Within PW91, B2 MnZn [Pm-3m] (+1.6% biaxial strain in the (001) plane) is found to have a magnetic moment per atom of 0.0 μ_B/atom.
Within SevenNet-l3i5 (machine-learned potential), Ba2SrTi3O9 (barium strontium titanium oxide) [Cmmm] (-1.5% (001) biaxial strain) is found to have a ΔE vs. the undeformed cell of 5.763 meV/atom and a direction-averaged in-plane stress σip (positive for tension) of -4.925 GPa.
Within PBEsol, Hf5ZrN6 (hafnium zirconium nitride) [P4/mmm] is found to have a mean atomic volume of 11 Å^3/atom.
In the lab, Ru2Si (orthorhombic, Pnma) at ambient pressure shows a density of 9.75 g/cm³. Ru2Si [P63/mmc] (at 3 GPa) was studied in PBE, where its unit cell dimension a equals 4.168 angstrom, its cell parameter along the c axis equals 5.293 angstrom, its ρ equals 9.604 g/cm^3, its average nearest-neighbour interatomic distance equals 2.486 angstrom and its Ru-site bond distance averaged over the first neighbor shell equals 2.689 angstrom.
Within HSEsol, ScAlN2 [P3m1] is found to have a calculated minimum direct energy gap of 4.544 eV.
Within PBEsol, HfGeSi2O8 [Pmmm] (at 10 GPa) is found to have a CBM effective mass of 0.49 m₀.
intermetallic Ag5CuSn6 [P-3m1] (biaxially strained by -1.5% in the (0001) plane, cell otherwise fixed) was studied in vdW-DF-cx, where its electronic DOS in a window of about ±0.4 eV centered on the Fermi energy equals 0.348 states/eV per atom and its direction-averaged in-plane stress σip (positive for tension) equals -2.724 GPa.
Within PBEsol, Ga3As2N [Cc] (fixed Ga3P2N cell) is found to have an average nearest-neighbour interatomic distance of 2.078 angstrom and an average distance from the As site to its 4 nearest neighbors of 2.373 angstrom.